The reaction F* + H* → HF (ligand's removal by adsorbed hydrogen; following HF → F* + H*) on bare Pt(111) (1.07 nm² cell) was studied in RPBE//r2SCAN+rVV10 (remark: not checked against measurements; its electronic state is in doubt), where its energy barrier equals 0.28 eV and its reverse activation energy from the adsorbed products equals 0.98 eV.
The reaction O-H* + Ni(iPr-amd)2 → O-Ni(iPr-amd)* + HiPr-amd (first ligand exchange; iPr-amd = N,N'-diisopropylacetamidinato) on hydroxylated α-Al2O3(0001), with 15.3 bridging OH per nm² (1.37 nm² cell) was studied in HSE06-D3(BJ)//r2SCAN+rVV10 (remark: r2SCAN+rVV10 missed its lab check on barriers; a higher saddle may lie on the way; a spin crossing wasn't calculated; crowded by its periodic images), where its energy barrier measured from the adsorbed state equals 0.52 eV, its energy of the transition state above the separated reactants equals -0.91 eV and its reverse activation energy from the adsorbed products equals 0.60 eV.
Within r2SCAN+rVV10, the reaction Hf-O + H2S → Hf-SH + H-O of one molecule with one Hf-O bond in amorphous-phase HfSiO4 (at the bond with the lowest transition state found) (remark: barely checked against measurements; a learned potential made the glass; probably about 0.2 eV too low, to judge by coupled cluster on molecules; the search is unsure in glasses with a metal; the attacked bond doesn't fully break; a higher saddle may lie on the way) is found to have an E_a (from the molecule's lowest state next to the bond) of 0.72 eV.
The reaction MoF6 → MoF5* + F* (dissociative adsorption) on Co(0001) clean surface (0.84 nm² cell) was studied in rev-vdW-DF2//r2SCAN+rVV10 (remark: r2SCAN+rVV10 missed its lab check on barriers; a higher saddle may lie on the way; the saddle covers only a later part of the step), where its energy barrier from a local minimum to a saddle point, largest along the path equals 0.21 eV.
The ligand transfer F* + SiHCl(CH3)2 → H* + SiFCl(CH3)2, which hands H to a top Si atom (originally bonded to 3 O and 1 F) on amorphous-phase SiO2, θ(F) = 4.1 nm⁻² (1.45 nm² cell) was studied in HSE06-D3(BJ)//r2SCAN+rVV10 (remark: r2SCAN+rVV10 missed its lab check on barriers; one patch of a glass that a learned potential made; the surface is metastable, as it has a lower form), where its energy barrier from the adsorbed state equals 1.88 eV, its ΔE_TS (relative to the separated reactants) equals 1.33 eV, its reverse activation energy from the adsorbed products equals 1.78 eV and its effective activation energy E_a,eff (largest uphill climb from any state to a later one, desorption included) equals 1.88 eV.
Within HSE06-D3(BJ)//r2SCAN+rVV10 with a CCSD(T) cluster correction, the reaction O-H* + O-SiH2(NEt2)* → (O)2SiH2* + HNEt2 (later ligand exchange; following O-H* + SiH2(NEt2)2 → O-SiH2(NEt2)* + HNEt2; the grafted Si is bonded to one O of the surface) on OH/H-terminated Si(100)-(2×1) (one of each per dimer, all OH on the same side of the dimer row) (1.18 nm² cell) (remark: r2SCAN+rVV10 missed its lab check on barriers; may be largely strain) is found to have an energy barrier of 0.86 eV and a reverse activation energy relative to the adsorbed products of 1.05 eV.
The reaction SiHCl* → SiCl* + H* (decomposition of an adsorbed fragment; the group's H moves to a surface Ge atom that is bonded to its site) bridging neighbouring atoms of two dimers in one row (Ge and Ge) on otherwise adsorbate-free Si(001)-(2×1) capped by one monolayer of Ge (2.36 nm² cell) was studied in RPBE//r2SCAN+rVV10 (remark: r2SCAN+rVV10 missed its lab check on barriers; the reference surface relaxed to a lower form), where its energy barrier equals 0.85 eV.
The reaction N-H* + Ni(acac)2 → N-Ni(acac)* + Hacac (first ligand exchange) on β-phase Si3N4(0001) with surface group densities of 6.0 nm⁻² (NH2) and 6.0 nm⁻² (NH) (1.50 nm² cell) was studied in rev-vdW-DF2//r2SCAN+rVV10 (remark: r2SCAN+rVV10 missed its lab check on barriers; a spin crossing wasn't calculated), where its energy barrier measured from the adsorbed state equals 1.69 eV, its energy of the transition state above the separated reactants equals 1.28 eV and its reverse activation energy from the adsorbed products equals 0.53 eV.